Compound	Space group	Case	Functional	Remark	Result
orthorhombic rhodium monosilicide	Pnma, No. 62	helium trapped by the silicon vacancy, He coordinated by 4 Rh, vacancy formation energy included, He referenced to He gas and removed Si to elemental Si	RPBE on rescaled r2SCAN geometries	not checked against measurements	energy of solution ΔE_sol (ZPE not included) 4.27 eV; solution energy E_sol with r²SCAN ZPE 4.34 eV
Ti2CN	I41/amd	Cd on N's site, an ordered alloy	r²SCAN	not checked against measurements	heat of solution of cadmium (references: bulk Cd, N2) 9.22 eV
an extra Rh atom in amorphous TeO2	-	charge -1, Fermi level at mid-gap, mean over cells' lowest sites	r2SCAN+rVV10 on r2SCAN geometries	not checked against measurements; a learned potential made the glass	formation energy in the Rh-rich limit (bulk Rh reference) 0.91 eV; solution energy with a gas-phase Rh atom as reference -4.87 eV
NiAl	Pm-3m	Cr on Ni's site, rich limits set by the pure elements or spontaneous vacancies, ignoring other compounds	PBEsol on r2SCAN geometries	not checked against measurements	defect formation energy of dissolved Cr, Ni-rich chemical potentials, bulk Cr reference 1.92 eV; defect formation energy of dissolved Cr, Al-rich chemical potentials, bulk Cr reference 0.80 eV
trigonal Ni2Al3	P-3m1, No. 164	chlorine trapped by the aluminum vacancy, lowest of the inequivalent Al sites, Cl with 3 Al and 1 Ni neighbours, host Ni displaced from lattice sites, vacancy formation included, Cl from HCl releasing H2, removed Al to the pure element	RPBE on rescaled r2SCAN geometries	not checked against measurements	energy of solution ΔE_sol (ZPE not included) 3.52 eV; solution energy E_sol with r²SCAN ZPE 3.51 eV
cubic zirconium(IV) carbide	Fm-3m, No. 225	Ge_C, Δμ_i ≤ 0 and vacancy E_f ≥ 0 as the only bounds on the rich limits, no limits from other compounds	r²SCAN	not checked against measurements	defect formation energy of dissolved Ge, Zr-rich chemical potentials, bulk Ge reference 1.66 eV; defect formation energy of dissolved Ge, C-rich chemical potentials, bulk Ge reference 2.81 eV
hexagonal hafnium diboride	P6/mmm, No. 191	Ir_Hf, Δμ_i ≤ 0 and vacancy E_f ≥ 0 as the only bounds on the rich limits, no limits from other compounds	RPBE on r2SCAN geometries	not checked against measurements; may not be converged with the cell's size	defect formation energy of dissolved Ir, Hf-rich chemical potentials, bulk Ir reference 5.19 eV; defect formation energy of dissolved Ir, B-rich chemical potentials, bulk Ir reference 2.25 eV
MoN	Pnma	Au on N's site	r²SCAN	not checked against measurements; the perfect host can distort, which makes this less sure	heat of solution of gold (references: bulk Au, N2) 7.51 eV
WSi2	I4/mmm	P trapped at a vacancy of Si, P next to 5 W and 9 Si, including the vacancy's formation, P taken from PH3 with release of H2, removed Si referred to the pure element	r2SCAN+rVV10 on rescaled r2SCAN geometries	not checked against measurements; vacancy energies converge slowly with the cell's size in this crystal	energy of solution ΔE_sol (ZPE not included) 0.30 eV; solution energy E_sol with r²SCAN ZPE 0.11 eV
cubic gold	Fm-3m, No. 225	Cl_i, most favorable position, Cl 4-fold coordinated by Au, with respect to Cl in gaseous Cl2	r²SCAN	not checked against measurements; the small cell strains the interstitial, raising its energy	energy of solution ΔE_sol (ZPE not included) 2.98 eV; ZPE-corrected solution energy 3.01 eV
trigonal divanadium nitride	P-31m, No. 162	Hf_V	RPBE on r2SCAN geometries	not checked against measurements	heat of solution of hafnium (references: bulk Hf and bulk V) 0.38 eV
amorphous SiOₓ (x = 1.75) containing one interstitial Co atom	-	+3 charge state, Fermi level at the middle of the gap, averaged over supercells using the most stable site in each	PBEsol on r2SCAN geometries	not checked against measurements; the glass is a bond-switching model; charge or spin leaves the guest in some cells	formation energy in the Co-rich limit (bulk Co reference) 9.32 eV; solution energy with a gas-phase Co atom as reference 3.50 eV
extra Sr atom in porous organosilicate dielectric (SiCOH) with 2 CH3 : 3 Si	-	total cell charge 0, mean over cells of the lowest-energy site	DD-PBE0 on r2SCAN geometries	not checked against measurements; the glass is a bond-switching model	solution energy with a gas-phase Sr atom as reference -1.12 eV
hexagonal tantalum(III) nitride	P-62m, No. 189	Pt_N	r²SCAN	not checked against measurements; may not be converged with the cell's size	heat of solution of platinum (references: bulk Pt, N2) 7.94 eV
cubic ScAl	Pm-3m, No. 221	Au_Sc	PBEsol on r2SCAN geometries	not checked against measurements	heat of solution of gold (references: bulk Au and bulk Sc) 0.28 eV
trigonal ditantalum carbide	P-3m1, No. 164	La_Ta, Δμ_i ≤ 0 and vacancy E_f ≥ 0 as the only bounds on the rich limits, no limits from other compounds	optB86b-vdW on r2SCAN geometries	not checked against measurements	defect formation energy of dissolved La, Ta-rich chemical potentials, bulk La reference 4.38 eV; defect formation energy of dissolved La, C-rich chemical potentials, bulk La reference 3.38 eV
tetragonal moly disilicide	I4/mmm, No. 139	Re_i	r²SCAN	not checked against measurements; may not be converged with the cell's size; it pushes an atom of Mo off its site	Re defect formation energy (reference: elemental bulk Re) 7.54 eV
amorphous Al3O3N	-	one Ne atom, at one cell's lowest site, centred 2.51 Å from the nearest atom of the undisturbed glass, closest contact Ne to O 2.61 Å	r2SCAN+rVV10	not checked against measurements; a learned potential made the glass	insertion energy (from the gas phase, negative when bound) 0.10 eV; zero-point correction to the dissolution energy 0.03 eV
Pd	Fm-3m	interstitial F, most stable site, F next to 4 Pd, F taken from HF with release of H2	r2SCAN+rVV10 on rescaled r2SCAN geometries	not checked against measurements; run without spin, though r2SCAN would give the crystal moments	energy of solution ΔE_sol (ZPE not included) 3.81 eV; solution energy E_sol with r²SCAN ZPE 3.75 eV
additional Ni atom in F-doped silica glass (SiOF) with 7% F	-	total cell charge 0, mean over cells of the lowest-energy site	DD-PBE0 on r2SCAN geometries	not checked against measurements; the glass is a bond-switching model; an electronic state is unsure	solution energy with a gas-phase Ni atom as reference 0.69 eV
Ni3Si	Pm-3m	interstitial Cr	optB86b-vdW on r2SCAN geometries	not checked against measurements; it pushes an atom of Ni off its site	Cr defect formation energy (reference: elemental bulk Cr) 4.10 eV
GeS2 glass	-	one CO2 molecule, lowest-energy solute site in one amorphous cell, centred 3.4 Å from the nearest atom of the solute-free host, minimum solute–host separation r(O–S) = 3.19 Å	PBE0-D3(BJ) on r2SCAN+rVV10 geometries	not checked against measurements; a learned potential made the glass	insertion energy (from the gas phase, negative when bound) -0.37 eV
Ta2N	P-31m	interstitial W	PBEsol on r2SCAN geometries	not checked against measurements	W defect formation energy (reference: elemental bulk W) 7.92 eV
orthorhombic molybdenum hemicarbide	Pbcn, No. 60	Pt_i	optB86b-vdW on r2SCAN geometries	not checked against measurements; a lower, disordered structure isn't counted	Pt defect formation energy (reference: elemental bulk Pt) 5.36 eV